Relaxed structures from a DFT study of an O vacancy near the interface of orthorhombic HfO2(100) on amorphous SiO2

They can include metastable forms and reference structures, such as a clean host or a free molecule. Learned potentials proposed many of the starting structures, and made any amorphous part.

A periodic cell (Hf50O173Si37, charge +2), relaxed in r2SCAN:
260
Lattice="11.2608 0 0 0.0512 11.2991 0 0 0 25.829" pbc="T T T"
O 6.27 1.189 0.063
O 10.765 4.944 0.131
O 3.089 6.054 0.071
O 9.742 8.009 0.086
O 0.562 6.975 0.229
O 5.107 7.645 0.185
O 7.354 8.952 0.16
O 11.232 10.234 0.186
O 5.339 4.35 0.327
O 2.494 10.956 0.357
O 8.586 0.429 0.509
Hf 3.568 9.265 0.921
Hf 2.324 1.918 0.953
Hf 1.435 5.231 0.98
Hf 9.077 4.195 1.051
Hf 6.658 10.705 1.162
Hf 4.746 5.932 1.344
Hf 11.248 8.591 1.347
Hf 10.443 0.753 1.431
Hf 5.853 2.82 1.369
Hf 8.205 7.472 1.373
O 10.487 2.899 1.621
O 4.118 1.865 1.911
O 1.903 8.562 1.879
O 6.583 6.466 2.054
O 5.137 10.123 2.263
O 1.731 3.489 2.411
O 0.963 1.036 2.483
O 7.577 3.379 2.461
O 3.048 5.578 2.473
O 8.834 5.617 2.599
O 4.174 7.843 2.58
O 6.451 0.981 2.671
O 9.766 7.944 2.657
O 7.486 9.171 2.714
O 10.634 10.304 2.661
O 0.646 6.275 2.85
O 5.199 4.25 2.959
O 9.637 1.405 3.247
O 2.968 10.769 3.16
Hf 4.523 0.57 3.619
Hf 0.113 2.765 3.605
Hf 2.424 7.383 3.602
Hf 7.02 5.159 3.704
Hf 5.619 8.629 3.899
Hf 3.327 4.096 3.984
Hf 10.253 6.306 4.036
Hf 9.158 9.636 3.96
Hf 1.188 10.853 4.013
Hf 7.843 1.831 4.056
O 10.25 4.225 4.408
O 1.131 8.757 4.426
O 3.442 2.046 4.475
O 5.812 6.609 4.509
O 8.015 11.123 4.588
O 0.441 1.315 5.028
O 2.719 5.851 5.015
O 5.056 10.34 4.976
O 7.196 3.607 5.076
O 9.525 8.05 5.129
O 1.608 3.575 5.204
O 8.422 5.823 5.213
O 3.885 8.125 5.157
O 6.072 1.341 5.287
O 10.653 10.342 5.323
O 7.026 8.84 5.517
O 4.592 4.295 5.671
O 0.167 6.508 5.71
O 2.387 11.078 5.726
O 9.07 2.069 5.781
Hf 4.516 6.373 6.248
Hf 2.242 1.845 6.284
Hf 9.012 4.093 6.323
Hf 0.049 8.599 6.328
Hf 6.78 10.916 6.29
Hf 8.033 7.412 6.63
Hf 3.597 9.686 6.602
Hf 10.261 0.668 6.65
Hf 5.764 2.921 6.661
Hf 1.326 5.123 6.656
O 10.853 3.979 7.143
O 6.35 6.215 7.094
O 1.903 8.527 7.086
O 4.06 1.753 7.173
O 8.601 10.8 7.168
O 0.79 1.155 7.592
O 3.107 5.671 7.636
O 9.832 7.934 7.649
O 5.359 10.213 7.613
O 7.564 3.45 7.707
O 8.7 5.683 7.831
O 4.239 7.961 7.792
O 10.958 10.188 7.833
O 6.458 1.179 7.921
O 1.944 3.398 7.91
O 0.73 6.259 8.33
O 7.443 8.55 8.285
O 9.698 1.757 8.425
O 5.186 3.955 8.408
O 3.033 10.78 8.359
Hf 4.691 0.661 8.948
Hf 6.885 5.207 8.921
Hf 2.479 7.411 8.866
Hf 9.15 9.718 8.89
Hf 0.154 2.889 8.953
Hf 10.141 6.405 9.194
Hf 1.189 10.803 9.159
Hf 5.635 8.681 9.288
Hf 7.856 1.929 9.352
Hf 3.376 4.026 9.361
O 1.171 8.736 9.621
O 5.633 6.586 9.661
O 10.234 4.335 9.812
O 8.168 11.22 9.917
O 3.467 1.956 9.963
O 0.581 1.239 10.105
O 2.685 5.826 10.225
O 9.524 8.149 10.217
O 5.093 10.444 10.223
O 7.234 3.711 10.389
O 8.342 5.959 10.384
O 10.624 10.357 10.352
O 3.834 8.176 10.484
O 6.106 1.46 10.582
O 1.56 3.543 10.603
O 6.938 8.917 10.922
O 4.599 4.295 11.035
O 11.227 6.548 11.008
O 9.065 2.196 11.146
O 2.203 10.818 11.104
Hf 4.407 6.393 11.427
Hf 0.104 8.647 11.428
Hf 2.134 1.558 11.515
Hf 8.972 4.265 11.495
Hf 6.679 10.928 11.641
Hf 9.94 0.418 11.692
Hf 8.182 7.544 11.841
Hf 1.197 5.267 11.856
Hf 5.861 3.047 12.11
O 6.324 6.338 12.135
O 1.803 8.201 12.258
Hf 3.313 9.487 12.304
O 10.787 3.981 12.502
O 8.413 11.017 12.548
O 0.266 1.482 12.613
O 2.987 5.787 12.813
O 3.457 0.984 12.918
O 9.859 8.157 12.864
O 10.956 10.285 12.925
O 8.734 5.794 12.966
O 5.159 10.344 13.047
O 6.067 1.257 13.094
O 4.575 7.731 13.131
O 1.882 3.273 13.233
O 7.437 3.791 13.197
Si 0.265 2.877 13.415
O 7.242 8.253 13.518
O 4.516 3.409 13.57
Si 6.055 7.204 13.555
Si 4.772 0.498 13.758
O 0.783 5.838 13.772
Si 10.316 9.242 14.015
Si 7.785 5.134 14.138
O 2.7 9.848 14.158
Si 2.268 6.103 14.316
Si 3.14 3.488 14.375
O 6.448 5.989 14.599
O 0.332 8.676 14.807
O 11.006 2.682 14.877
O 9.188 9.567 15.121
O 2.87 4.862 15.166
O 2.569 7.42 15.168
Si 1.896 8.898 15.178
O 4.733 0.652 15.379
O 2.825 2.314 15.442
O 8.687 4.942 15.453
O 0.4 0.264 15.96
Si 11.045 1.733 16.19
Si 4.06 1.796 16.352
O 9.529 7.302 16.408
O 5.014 3.114 16.53
O 9.492 1.527 16.579
Si 9.216 8.888 16.613
Si 9.408 5.719 16.697
O 1.828 9.493 16.697
O 10.8 4.959 17.035
Si 0.592 10.437 17.147
O 0.578 2.582 17.311
O 7.466 3.019 17.291
O 7.79 9.066 17.405
O 10.45 9.624 17.389
Si 6.008 3.512 17.747
Si 8.671 2.118 17.835
O 3.611 1.362 17.852
Si 11.064 3.76 18.111
O 8.61 5.512 18.066
O 6.067 5.079 18.175
O 0.917 11.265 18.502
O 8.044 0.883 18.652
O 9.707 3.046 18.684
Si 7.092 8.826 18.873
O 5.539 2.644 19.032
Si 7.336 5.723 18.995
O 5.478 9.013 19.136
Si 4.201 1.787 19.322
O 0.698 4.269 19.332
O 7.31 7.294 19.297
O 1.25 6.856 19.695
O 7.82 9.85 19.893
Si 8.433 0.015 19.95
Si 0.354 10.919 19.976
O 4.579 0.443 20.11
O 0.601 9.349 20.136
O 10.062 11.212 20.073
O 3.294 2.63 20.397
O 7.529 4.931 20.393
Si 1.204 5.378 20.354
O 3.118 8.617 20.414
Si 1.571 8.175 20.584
Si 4.725 8.726 20.559
O 2.701 5.09 20.877
O 1 0.49 21.137
O 7.945 0.825 21.237
O 5.152 4.274 21.223
O 5.309 7.378 21.255
Si 3.617 3.885 21.402
Si 4.639 0.112 21.695
Si 6.668 4.512 21.689
O 0.254 5.42 21.68
O 5.072 9.851 21.687
O 1.107 7.864 22.121
O 7.287 3.172 22.345
O 3.245 0.344 22.436
Si 7.21 1.566 22.421
O 5.683 1.059 22.483
Si 1.683 0.654 22.57
O 6.622 5.711 22.787
Si 0.52 6.524 22.832
Si 5.608 6.968 22.783
O 3.401 3.691 23.015
O 1.433 2.13 23.203
O 4.211 6.657 23.526
O 6.305 8.177 23.645
O 10.448 6.619 23.746
O 1.167 10.882 23.677
O 7.98 1.104 23.789
O 1.726 6.124 23.834
Si 2.553 2.893 24.13
Si 2.961 6.936 24.504
O 3.352 1.826 25.036
O 2.823 8.466 25.016
Si 5.989 8.666 25.122
Si 7.78 1.464 25.316
Si 1.142 11.066 25.258
Si 10.269 6.485 25.353
O 1.918 3.661 25.509
O 5.264 10.086 25.497
O 0.552 1.26 25.733
O 8.012 3.003 25.693
O 8.636 5.952 25.802

A periodic cell (Hf50O173Si37), relaxed in r2SCAN:
260
Lattice="11.2608 0 0 0.0512 11.2991 0 0 0 25.829" pbc="T T T"
O 9.704 7.973 0.032
O 11.099 10.274 0.025
O 6.673 1.065 0.138
O 10.756 4.879 0.092
O 3.027 6.041 0.066
O 0.521 6.92 0.217
O 5.047 7.597 0.205
O 7.294 8.879 0.242
O 5.1 4.201 0.32
O 2.391 10.92 0.372
Hf 2.312 1.883 0.953
Hf 1.403 5.2 0.998
Hf 3.556 9.315 1.034
Hf 9.055 4.17 1.056
Hf 11.259 8.648 1.196
Hf 6.791 10.69 1.244
Hf 5.923 2.746 1.294
Hf 4.718 5.854 1.297
Hf 10.306 0.721 1.414
Hf 8.212 7.414 1.391
O 10.473 2.926 1.708
O 4.158 1.72 1.8
O 8.719 10.677 1.79
O 6.615 6.199 1.892
O 1.883 8.428 1.855
O 1.782 3.459 2.408
O 5.276 10.061 2.367
O 0.951 1.067 2.465
O 7.618 3.316 2.483
O 3.075 5.547 2.481
O 8.862 5.601 2.604
O 4.17 7.837 2.62
O 9.883 7.938 2.56
O 10.988 10.222 2.644
O 6.408 1.017 2.719
O 0.661 6.139 2.892
O 5.214 4.127 2.956
O 7.456 8.633 2.994
O 2.998 10.671 3.017
O 9.669 1.336 3.307
Hf 4.54 0.524 3.583
Hf 0.128 2.755 3.588
Hf 2.414 7.343 3.593
Hf 7.006 5.109 3.664
Hf 9.223 9.729 3.688
Hf 5.62 8.58 3.947
Hf 3.348 4.063 3.962
Hf 10.239 6.327 4.014
Hf 1.227 10.858 3.951
Hf 7.84 1.78 4.062
O 3.432 1.993 4.427
O 10.245 4.209 4.448
O 5.767 6.511 4.468
O 1.2 8.742 4.462
O 7.943 11.007 4.552
O 0.468 1.304 5.025
O 2.716 5.807 5.019
O 9.482 8.106 5.045
O 5.003 10.332 5.005
O 7.205 3.576 5.077
O 1.628 3.548 5.207
O 8.412 5.819 5.201
O 3.867 8.064 5.21
O 10.645 10.358 5.241
O 6.092 1.307 5.319
O 4.588 4.246 5.681
O 0.144 6.514 5.712
O 6.834 8.772 5.71
O 2.422 11.063 5.705
O 9.057 2.033 5.795
Hf 4.522 6.332 6.237
Hf 11.288 8.618 6.244
Hf 2.255 1.817 6.258
Hf 9.023 4.082 6.282
Hf 6.77 10.854 6.284
Hf 10.28 0.641 6.604
Hf 1.321 5.11 6.622
Hf 8.047 7.413 6.579
Hf 3.595 9.652 6.588
Hf 5.782 2.893 6.653
O 10.856 3.958 7.139
O 6.357 6.188 7.088
O 1.87 8.528 7.104
O 4.066 1.744 7.177
O 8.599 10.787 7.157
O 0.794 1.142 7.577
O 3.098 5.652 7.63
O 9.834 7.937 7.621
O 5.343 10.205 7.65
O 7.573 3.436 7.711
O 8.712 5.673 7.814
O 4.229 7.942 7.817
O 10.959 10.183 7.795
O 6.457 1.162 7.947
O 1.944 3.386 7.91
O 0.729 6.232 8.33
O 7.463 8.525 8.331
O 9.705 1.736 8.429
O 5.192 3.952 8.41
O 3.027 10.779 8.36
Hf 2.46 7.403 8.838
Hf 4.684 0.644 8.938
Hf 0.147 2.88 8.928
Hf 6.891 5.207 8.889
Hf 9.151 9.71 8.859
Hf 1.182 10.796 9.127
Hf 10.139 6.409 9.16
Hf 7.86 1.925 9.33
Hf 3.375 4.023 9.332
Hf 5.636 8.676 9.274
O 1.172 8.733 9.628
O 5.637 6.579 9.663
O 10.237 4.334 9.804
O 8.184 11.214 9.931
O 3.473 1.955 9.965
O 0.592 1.23 10.09
O 2.688 5.818 10.217
O 9.529 8.148 10.211
O 5.085 10.437 10.243
O 10.628 10.352 10.329
O 7.233 3.711 10.387
O 8.344 5.961 10.37
O 3.83 8.17 10.497
O 6.114 1.458 10.594
O 1.558 3.536 10.605
O 6.928 8.919 10.945
O 4.593 4.288 11.036
O 11.229 6.549 10.998
O 9.068 2.203 11.141
O 2.213 10.818 11.098
Hf 4.411 6.385 11.411
Hf 0.102 8.647 11.411
Hf 2.134 1.555 11.495
Hf 8.975 4.268 11.47
Hf 6.678 10.931 11.639
Hf 9.925 0.417 11.656
Hf 1.197 5.264 11.829
Hf 8.179 7.544 11.819
Hf 5.863 3.048 12.09
O 6.329 6.332 12.13
O 1.794 8.215 12.269
Hf 3.32 9.483 12.269
O 10.785 3.986 12.49
O 0.256 1.483 12.596
O 8.414 11.031 12.555
O 2.978 5.793 12.799
O 3.448 1.002 12.926
O 9.848 8.166 12.858
O 10.95 10.296 12.903
O 8.736 5.794 12.955
O 6.062 1.264 13.1
O 4.577 7.722 13.132
O 5.15 10.351 13.054
O 1.874 3.269 13.244
O 7.436 3.788 13.199
Si 0.256 2.876 13.395
Si 6.057 7.199 13.545
O 7.249 8.241 13.525
O 4.516 3.417 13.571
Si 4.764 0.508 13.754
O 0.772 5.842 13.755
Si 10.302 9.264 13.992
Si 7.785 5.137 14.121
O 2.703 9.856 14.142
Si 2.255 6.113 14.294
Si 3.139 3.498 14.369
O 6.443 5.982 14.593
O 0.311 8.705 14.804
O 10.973 2.692 14.855
O 9.177 9.609 15.102
O 2.862 4.878 15.153
O 2.54 7.429 15.159
Si 1.883 8.915 15.151
O 4.739 0.67 15.382
O 8.682 4.973 15.45
O 2.839 2.34 15.467
O 0.391 0.298 15.943
Si 11.036 1.765 16.18
Si 4.087 1.823 16.357
O 9.494 7.351 16.399
O 5.043 3.146 16.514
O 9.495 1.551 16.611
Si 9.194 8.94 16.595
Si 9.397 5.765 16.684
O 1.816 9.518 16.675
O 10.799 5.017 17.015
Si 0.583 10.466 17.125
O 0.579 2.634 17.281
O 7.491 3.084 17.288
O 7.773 9.142 17.397
O 10.436 9.663 17.372
Si 6.028 3.582 17.723
O 3.678 1.391 17.874
Si 8.682 2.178 17.856
Si 11.082 3.819 18.086
O 6.081 5.157 18.126
O 8.622 5.568 18.07
O 0.856 0.007 18.473
O 8.036 0.974 18.701
O 9.731 3.111 18.682
Si 7.08 8.904 18.873
O 5.563 2.753 19.028
Si 7.333 5.794 18.98
O 5.469 9.083 19.164
Si 4.261 1.852 19.341
O 0.735 4.332 19.29
O 7.302 7.365 19.269
O 1.298 6.907 19.687
O 7.825 9.917 19.888
Si 8.434 0.085 19.987
Si 0.359 10.963 19.957
O 0.596 9.388 20.093
O 10.068 11.271 20.065
O 4.726 0.553 20.156
Si 1.22 5.426 20.343
O 3.313 2.675 20.39
O 7.502 5.018 20.382
O 3.111 8.696 20.461
Si 1.564 8.229 20.592
Si 4.724 8.799 20.6
O 2.699 5.119 20.893
O 1.034 0.52 21.102
O 5.141 4.337 21.224
O 7.952 0.858 21.289
O 5.304 7.449 21.287
Si 3.617 3.918 21.426
O 0.242 5.468 21.64
Si 4.708 0.198 21.744
Si 6.655 4.583 21.688
O 5.09 9.925 21.714
O 1.035 7.917 22.102
O 7.294 3.242 22.296
O 3.273 0.448 22.39
Si 1.703 0.714 22.547
Si 7.272 1.643 22.497
O 5.75 1.091 22.592
O 6.605 5.773 22.793
Si 0.497 6.554 22.82
Si 5.581 7.027 22.825
O 3.414 3.7 23.028
O 1.415 2.195 23.147
O 4.179 6.696 23.542
O 1.195 10.939 23.64
O 10.423 6.587 23.724
O 6.261 8.224 23.703
O 8.143 1.308 23.812
O 1.722 6.183 23.792
Si 2.538 2.894 24.133
Si 2.93 6.978 24.542
O 3.286 1.754 24.98
O 2.785 8.493 25.072
Si 5.922 8.665 25.202
Si 1.081 11.114 25.227
Si 10.243 6.437 25.34
Si 8.198 1.614 25.404
O 1.926 3.65 25.507
O 5.208 10.073 25.586
O 0.525 1.288 25.737
O 7.745 3.202 25.704
O 8.644 5.905 25.788

A periodic cell (Hf50O173Si37), relaxed in r2SCAN:
260
Lattice="11.2608 0 0 0.0512 11.2991 0 0 0 25.829" pbc="T T T"
O 9.645 8.002 0.006
O 11.119 10.223 0.008
O 6.736 1.055 0.119
O 2.901 5.964 0.136
O 4.943 7.61 0.219
O 7.226 8.857 0.249
O 5.076 4.178 0.307
O 0.363 6.801 0.308
O 2.388 10.916 0.375
Hf 2.376 1.821 0.954
Hf 9.073 4.237 0.999
Hf 1.107 4.986 0.954
Hf 3.529 9.288 1.055
Hf 11.241 8.598 1.187
Hf 6.788 10.69 1.232
Hf 5.96 2.754 1.271
Hf 4.649 5.824 1.277
Hf 10.349 0.595 1.392
Hf 8.185 7.431 1.406
O 4.229 1.653 1.751
O 10.847 3.645 1.782
O 8.728 10.642 1.772
O 6.559 6.23 1.882
O 1.841 8.432 1.883
O 0.903 1.101 2.424
O 1.993 3.394 2.43
O 7.648 3.366 2.432
O 5.297 10.072 2.382
O 3.168 5.575 2.607
O 8.84 5.635 2.584
O 4.136 7.896 2.637
O 9.888 7.922 2.558
O 6.462 1.032 2.702
O 10.974 10.218 2.652
O 0.691 6.099 2.927
O 9.701 1.63 3.034
O 5.254 4.063 2.953
O 7.461 8.63 3.011
O 2.999 10.723 2.995
Hf 4.585 0.539 3.571
Hf 0.241 2.844 3.579
Hf 7.001 5.124 3.638
Hf 2.407 7.308 3.594
Hf 9.22 9.677 3.711
Hf 5.609 8.58 3.949
Hf 7.888 1.834 4.012
Hf 3.406 4.076 3.982
Hf 10.256 6.301 4.019
Hf 1.243 10.856 3.951
O 3.47 1.98 4.436
O 10.27 4.226 4.486
O 5.769 6.516 4.473
O 1.22 8.757 4.475
O 8.047 11.075 4.522
O 0.475 1.3 4.986
O 7.237 3.579 5.047
O 9.508 8.09 5.049
O 5.021 10.342 4.999
O 2.724 5.815 5.086
O 1.647 3.549 5.195
O 8.416 5.822 5.197
O 3.895 8.07 5.23
O 10.656 10.354 5.237
O 6.129 1.315 5.29
O 9.108 2.035 5.733
O 4.634 4.258 5.698
O 0.159 6.52 5.72
O 6.89 8.805 5.685
O 2.426 11.057 5.702
Hf 2.278 1.809 6.246
Hf 0.057 8.618 6.246
Hf 9.049 4.089 6.27
Hf 4.535 6.341 6.255
Hf 6.803 10.871 6.259
Hf 10.301 0.643 6.588
Hf 5.812 2.887 6.643
Hf 1.345 5.119 6.637
Hf 8.065 7.416 6.579
Hf 3.618 9.659 6.59
O 10.877 3.964 7.144
O 6.378 6.209 7.094
O 1.894 8.531 7.115
O 8.619 10.795 7.149
O 4.089 1.741 7.165
O 0.812 1.145 7.561
O 9.851 7.941 7.621
O 5.376 10.214 7.632
O 7.595 3.435 7.692
O 3.129 5.648 7.664
O 8.732 5.675 7.811
O 4.248 7.953 7.827
O 10.98 10.186 7.791
O 6.483 1.164 7.933
O 1.968 3.385 7.902
O 0.75 6.239 8.334
O 7.483 8.531 8.327
O 9.721 1.743 8.408
O 5.22 3.944 8.41
O 3.05 10.785 8.357
Hf 4.709 0.65 8.929
Hf 0.167 2.883 8.918
Hf 6.909 5.207 8.885
Hf 2.483 7.409 8.851
Hf 9.174 9.713 8.853
Hf 1.203 10.795 9.122
Hf 10.155 6.411 9.16
Hf 7.882 1.927 9.322
Hf 3.397 4.031 9.328
Hf 5.661 8.679 9.27
O 1.189 8.737 9.632
O 5.657 6.579 9.664
O 10.258 4.335 9.803
O 8.206 11.218 9.926
O 3.495 1.956 9.959
O 0.614 1.231 10.078
O 2.703 5.823 10.228
O 9.545 8.151 10.21
O 5.11 10.44 10.229
O 10.648 10.354 10.328
O 7.256 3.71 10.381
O 8.363 5.962 10.37
O 3.85 8.174 10.501
O 6.134 1.46 10.584
O 1.579 3.538 10.599
O 6.945 8.92 10.946
O 4.613 4.291 11.034
O 11.243 6.55 10.999
O 9.09 2.202 11.132
O 2.231 10.819 11.093
Hf 4.429 6.388 11.413
Hf 0.116 8.648 11.413
Hf 2.154 1.557 11.486
Hf 8.995 4.268 11.468
Hf 6.694 10.932 11.632
Hf 9.94 0.416 11.655
Hf 1.214 5.263 11.828
Hf 8.195 7.542 11.819
Hf 5.879 3.049 12.084
O 6.347 6.333 12.131
O 1.809 8.215 12.269
Hf 3.334 9.484 12.269
O 10.803 3.982 12.489
O 0.273 1.48 12.589
O 8.427 11.033 12.553
O 2.998 5.79 12.802
O 3.462 0.999 12.922
O 9.862 8.162 12.859
O 10.959 10.294 12.908
O 8.752 5.79 12.959
O 5.166 10.351 13.048
O 6.078 1.263 13.091
O 4.593 7.722 13.133
O 1.891 3.264 13.242
O 7.45 3.786 13.197
Si 0.274 2.871 13.393
Si 6.073 7.199 13.546
O 7.266 8.24 13.527
O 4.531 3.41 13.569
Si 4.78 0.509 13.748
O 0.79 5.838 13.754
Si 10.313 9.258 13.995
Si 7.797 5.134 14.122
O 2.717 9.853 14.142
Si 2.273 6.105 14.294
Si 3.154 3.489 14.369
O 6.455 5.979 14.592
O 0.325 8.699 14.803
O 10.992 2.684 14.854
Si 1.899 8.908 15.147
O 9.187 9.593 15.109
O 2.877 4.869 15.154
O 2.557 7.422 15.157
O 4.76 0.673 15.376
O 2.851 2.331 15.466
O 8.682 4.967 15.46
O 0.393 0.289 15.943
Si 11.038 1.757 16.179
Si 4.101 1.817 16.356
O 9.505 7.336 16.409
O 5.04 3.152 16.518
O 9.491 1.55 16.599
Si 9.207 8.925 16.604
Si 9.395 5.752 16.699
O 1.832 9.511 16.669
O 10.793 4.998 17.025
Si 0.596 10.453 17.118
O 0.574 2.618 17.292
O 7.486 3.084 17.283
O 7.791 9.12 17.419
O 10.451 9.65 17.372
Si 6.027 3.589 17.726
Si 8.673 2.168 17.845
O 3.702 1.37 17.872
Si 11.071 3.8 18.097
O 6.087 5.163 18.137
O 8.623 5.564 18.092
O 0.929 11.283 18.47
O 8.023 0.961 18.684
O 9.718 3.092 18.684
Si 7.096 8.892 18.896
O 5.562 2.761 19.029
Si 7.335 5.789 19.006
O 5.482 9.055 19.172
Si 4.273 1.843 19.341
O 0.707 4.317 19.31
O 7.322 7.359 19.317
O 1.313 6.89 19.667
O 7.825 9.923 19.906
Si 0.354 10.93 19.939
Si 8.436 0.093 19.98
O 10.072 11.283 20.038
O 0.547 9.347 20.066
O 4.771 0.562 20.168
Si 1.195 5.424 20.348
O 3.296 2.651 20.375
O 7.478 5.009 20.411
O 3.097 8.742 20.391
Si 1.569 8.226 20.553
Si 4.705 8.784 20.593
O 2.66 5.092 20.915
O 1.051 0.453 21.093
O 5.109 4.306 21.222
O 7.977 0.89 21.278
O 5.196 7.415 21.314
Si 3.585 3.888 21.423
O 0.198 5.513 21.63
Si 4.736 0.181 21.75
Si 6.614 4.57 21.707
O 5.09 9.903 21.706
O 1.111 7.922 22.084
O 7.26 3.237 22.328
O 3.296 0.442 22.381
Si 1.718 0.666 22.531
Si 7.296 1.636 22.511
O 5.793 1.035 22.622
O 6.52 5.756 22.814
Si 0.467 6.607 22.801
Si 5.474 6.994 22.856
O 3.38 3.668 23.025
O 1.396 2.14 23.126
O 4.089 6.657 23.605
O 10.366 6.781 23.65
O 1.224 10.892 23.632
O 6.169 8.197 23.718
O 8.206 1.319 23.809
O 1.614 6.172 23.84
Si 2.508 2.844 24.118
Si 2.835 6.916 24.625
O 3.287 1.718 24.954
O 2.665 8.444 25.134
Si 10.152 6.468 25.24
Si 5.85 8.657 25.214
Si 1.091 11.085 25.213
Si 8.245 1.647 25.4
O 1.868 3.562 25.49
O 10.634 4.828 25.519
O 5.16 10.077 25.594
O 0.501 1.247 25.735
O 7.75 3.218 25.682
O 8.582 5.934 25.788
